Calculated properties

| crystal | case | method | remark | result |
|---|---|---|---|---|
| amorphous SiO₂ surface with an F coverage of 4.1 nm⁻² | ligand transfer F* + SiCl4 → Cl* + SiFCl3, which hands Cl to a top Si atom (originally bonded to 3 O and 1 F), 1.45 nm² supercell | r2SCAN+rVV10 | one patch of a glass that a learned potential made | Bader charge of the reacting F atom at the transition state -0.89 e; Bader charge of the reacting Cl atom at the transition state -0.73 e |
| F-covered Re(0001) (1.0 F atoms per nm² on the terrace) | etch step *ReF5 + *F → ReF6(g) (the Re is an adatom, and takes F from the terrace), 1.05 nm² supercell | r2SCAN+rVV10 | - | Bader charge of the reacting F atom at the transition state -0.67 e |
| F-covered W(110) (3.5 F atoms per nm² on the terrace) | etch step *WO2F + *F → WO2F2(g) (the W is an adatom, and takes F from the terrace), 1.13 nm² supercell | r2SCAN+rVV10 | other bonds change too; the saddle may be that of another motion | Bader charge of the reacting F atom at the transition state -0.69 e |
| Cu(100) with 8.9 F per nm² on its terrace | etch step *CuF + *F → CuF2(g) (the Cu is an adatom, and takes F from the terrace), 1.01 nm² cell | r2SCAN+rVV10 | the saddle may be that of another motion | Bader charge of the reacting F atom at the transition state -0.70 e |
| β-Ga₂O₃(010) slab with a fluorinated surface holding 11.6 F per nm² | ligand transfer F* + SnCl4 → Cl* + SnFCl3, which hands Cl to a top Ga atom (originally bonded to 3 F and 2 O), 1.37 nm² supercell | r2SCAN+rVV10 | the surface is metastable, as it has a lower form | Bader charge of the reacting F atom at the transition state -0.72 e; Bader charge of the reacting Sn atom at the transition state 2.21 e; Bader charge of the reacting Cl atom at the transition state -0.57 e |
| F-covered Au(111) (3.4 F atoms per nm² on the terrace) | etch step *AuF2 + *F → AuF3(g) (the Au is an adatom, and takes F from the terrace), 1.16 nm² supercell | r2SCAN+rVV10 | - | Bader charge of the reacting F atom at the transition state -0.60 e |
| surface-fluorinated α-Al₂O₃(0001), 15.3 F nm⁻² | ligand transfer F* + HI → I* + HF, which hands I to a top Al atom (originally bonded to 3 O and 3 F), 1.37 nm² supercell | r2SCAN+rVV10 | - | Bader charge of the reacting F atom at the transition state -0.77 e; Bader charge of the reacting H atom at the transition state 0.66 e; Bader charge of the reacting I atom at the transition state -0.60 e |
| F-covered Nb(110) (7.3 F atoms per nm² on the terrace) | etch step *NbOF2 + *F → NbOF3(g) (the Nb is an adatom, and takes F from the terrace), 1.23 nm² supercell | r2SCAN+rVV10 | - | Bader charge of the reacting F atom at the transition state -0.79 e |
| LaF₃(0001) slab | ligand transfer F* + AlCl(CH3)2 → Cl* + AlF(CH3)2, which hands Cl to a top La atom (originally bonded to 9 F), 1.33 nm² supercell | r2SCAN+rVV10 | the saddle may be that of another motion | Bader charge of the reacting F atom at the transition state -0.88 e; Bader charge of the reacting Al atom at the transition state 2.42 e; Bader charge of the reacting Cl atom at the transition state -0.76 e |
| Ru(0001) with 1.0 F per nm² on its terrace | etch step *RuF4 + *F → RuF5(g) (the Ru is an adatom, and takes F from the terrace), 1.01 nm² cell | r2SCAN+rVV10 | other bonds change too | Bader charge of the reacting F atom at the transition state -0.64 e |
| clean Ir(111) | reaction F* + H* → HF (ligand's removal by adsorbed hydrogen; following HF → F* + H*), 1.02 nm² supercell | r2SCAN+rVV10 | - | Bader charge of the reacting F atom at the transition state -0.62 e; Bader charge of the reacting H atom at the transition state 0.32 e |
| fluorinated wurtzite ZnO(10-10), with 11.9 F per nm² | ligand transfer F* + Ga(CH3)3 → CH3* + GaF(CH3)2, which hands CH3 to a top Zn atom (originally bonded to 4 F and 1 O), 1.34 nm² cell | r2SCAN+rVV10 | the surface is metastable, as it has a lower form | Bader charge of the reacting F atom at the transition state -0.78 e; Bader charge of the reacting Ga atom at the transition state 1.45 e; Bader charge of the reacting C atom at the transition state -0.46 e |
| RuAl(110) with 4.0 F per nm² on the terrace | etch step *AlF2 + *F → AlF3(g) (the Al is an adatom, and takes F from the terrace), 1.00 nm² supercell | r2SCAN+rVV10 | r2SCAN+rVV10's magnetism here may be an artefact | Bader charge of the reacting F atom at the transition state -0.87 e |
| CaF₂(111) slab | ligand transfer F* + AlCl(CH3)2 → Cl* + AlF(CH3)2, which hands Cl to a top Ca atom (originally bonded to 7 F), 1.52 nm² supercell | r2SCAN+rVV10 | - | Bader charge of the reacting F atom at the transition state -0.90 e; Bader charge of the reacting Al atom at the transition state 2.44 e; Bader charge of the reacting Cl atom at the transition state -0.85 e |
| F-covered Ag(111) (3.5 F atoms per nm² on the terrace) | etch step *AgF + *F → AgF2(g) (the Ag is an adatom, and takes F from the terrace), 1.15 nm² supercell | r2SCAN+rVV10 | - | Bader charge of the reacting F atom at the transition state -0.73 e |
| α-AlF₃(011̄2) at its fivefold-coordinated site | ligand transfer F* + GeCl4 → Cl* + GeFCl3, which hands Cl to a top Al atom (originally bonded to 5 F), 1.92 nm² supercell | r2SCAN+rVV10 | - | Bader charge of the reacting F atom at the transition state -0.83 e; Bader charge of the reacting Ge atom at the transition state 2.06 e; Bader charge of the reacting Cl atom at the transition state -0.67 e |
| aminated m-HfO₂(001) (3.8 bridging NH₂/nm², 3.8 bridging OH/nm²) | etch step *Hf + *OH + HF(g) + H2O(g) → *Hf-F + H2O(g) + H2O(g) (HF turning OH into H2O, with H2O as the proton's relay), 1.06 nm² supercell | r2SCAN+rVV10 | the surface is metastable, as it has a lower form | Bader charge of the reacting F atom at the transition state -0.78 e |
| fluorine-terminated TiN(111) with fluorine on every site that the next nitrogen layer would occupy | reaction F* + H2 → H* + HF, surface cell area 0.93 nm² | r2SCAN+rVV10 | - | Bader charge of the reacting F atom at the transition state -0.71 e |